Task: estimate the rev-vdW-DF2//r2SCAN+rVV10 result for the ligand transfer F* + SiHCl(CH3)2 → Cl* + SiHF(CH3)2, which hands Cl to a top Al atom (originally bonded to 5 F) on alpha-AlF3(11-20) (1.39 nm² slab cell) (remark: not checked against measurements).
Answer: energy of the deepest well located, relative to the separated reactants -1.32 eV

Task: estimate the r2SCAN+rVV10 result for the ligand transfer F* + AlCl(CH3)2 → Cl* + AlF(CH3)2, which hands Cl to the added Zr atom (originally bonded to 6 F; already with 1 Cl in place of as many F) on β-ZrF4(100) + 1 ZrF4 unit (1.54 nm² slab cell) (remark: not checked against measurements).
Answer: energy of the deepest well located, relative to the separated reactants -1.79 eV and reaction energy from the most strongly bound state found to the separated products 2.07 eV

Task: estimate the ωB97M-V//r2SCAN+rVV10 result for the ligand transfer F* + NbCl5 → Cl* + NbFCl4, which hands Cl to a top Hf atom (originally bonded to 5 F and 3 O) on fluorinated (-111) facet of m-HfO2 carrying 18.3 F per square nanometre (1.31 nm² slab cell) (remark: not checked against measurements; the starting site has a lower form; the surface is metastable, as it has a lower form).
Answer: energy of the deepest well located, relative to the separated reactants -1.30 eV